Computed values

bcc Zr
functional: PET-OMat-S (machine-learned potential)
remark: doubtful: the cell is unstable against strain in DFT
C11: 58.29 GPa
C12: 85.67 GPa
C44: 32.18 GPa

Ba6TiO8 (space group Fm-3m)
functional: DFT-HSE06
remark: doubtful: two programs disagree under PBEsol
C11: 143.2 GPa

Pd5Si (space group P-62m)
functional: PET-OMat-S (machine-learned potential)
C11: 173.1 GPa
C12: 203.0 GPa
C13: 142.4 GPa
C33: 247.3 GPa
C44: -5.02 GPa

CTe₂ (space group R3̄m)
functional: DFT (LDA)
C11: 13.61 GPa
C12: 11.50 GPa
C13: 0.35 GPa
C33: 57.71 GPa
C44: 2.15 GPa

Sc3O4Br (space group P4/mmm), on the lattice of Lu3O4Br
functional: DFT-PBEsol
C11: 171.4 GPa
C12: 58.37 GPa
C13: -1.74 GPa
C33: 65.94 GPa
C44: -26.42 GPa

Zr₆CAs (space group R3̄)
functional: SevenNet-0 (machine-learned potential)
C11: 92.71 GPa
C12: 85.45 GPa
C13: 64.56 GPa
C33: 103.7 GPa
C44: -5.88 GPa

RuTi₃Ni₄Ge₄ (space group P3m1)
functional: PET-OMat-S (machine-learned potential)
C11: 103.0 GPa
C12: 204.9 GPa
C13: 113.8 GPa
C33: 201.7 GPa
C44: -14.95 GPa

SrInAlF6 (space group P312)
functional: PET-MAD-S 1.6 (machine-learned potential)
C11: 58.26 GPa
C12: 74.81 GPa
C13: 20.69 GPa
C33: 23.82 GPa
C44: 7.82 GPa

B2 NbRu (space group Pm3̄m)
functional: DFT-PBEsol
remark: doubtful: the cell is unstable against strain in DFT
C11: 158.1 GPa
C12: 304.4 GPa
C44: 77.71 GPa

C (space group I4/mmm)
functional: vdW-DF3-opt2
remark: doubtful: the cell is unstable against strain in DFT
C11: -102.5 GPa
C12: 630.5 GPa
C13: -9.17 GPa
C33: 125.9 GPa
C44: -17.05 GPa

Ni8AgAu3 (space group P-6m2)
functional: PET-OMat-S (machine-learned potential)
C11: 169.0 GPa
C12: 261.2 GPa
C13: 62.44 GPa
C33: 349.3 GPa
C44: 8.66 GPa

BaAl2TiO6 (space group P4/mmm)
functional: SevenNet-0 (machine-learned potential)
C11: 262.1 GPa
C12: 202.9 GPa
C13: 114.2 GPa
C33: 278.6 GPa
C44: -1251 GPa